Simulation summary

GGA-PBEsol run on cubic Fe11Si5 [No. 221], antimony on the iron site (next to 8 Fe), 1 in 22 finished: substitution energy E_sub = 1.99 eV
r²SCAN run on monoclinic TlThTe2Br [No. 11], (001) surface plane, 9.1 Å film finished: computed smallest valence-to-conduction band gap at the same k-point = 2.253 eV
HSE run on Th3P4-type Th3As4, tin on the arsenic site, 1 in 16 finished: computed E_LUMO − E_HOMO = 0.000 eV
r²SCAN+rVV10 run on IrI3 [C2/m] finished: hole conductivity effective mass (directional harmonic mean) = 1.349 m_e
GGA-PBEsol run on hexagonal CuMgSb [No. 186], (10-10) surface plane, 7.5 Å film finished: mean density of states in a window of roughly ±0.2 eV centred on EF = 0.255 states/eV per atom
HSE06+D3 run on monoclinic ZrSe2Cl2 [No. 12] finished: computed smallest valence-to-conduction band gap at the same k-point = 1.990 eV
SevenNet-l3i5 (machine-learned potential) run on Cd2HgZnS4 [P1], neutral S vacancy (next to 1 Cd, 2 Hg and 1 Zn), 32-atom cell, from the pure elements finished: E_form = 1.80 eV
HSE run on triclinic Zn7Ir3 [No. 2] finished: mean density of states in a window of roughly ±0.4 eV centred on EF = 0.219 states/eV per atom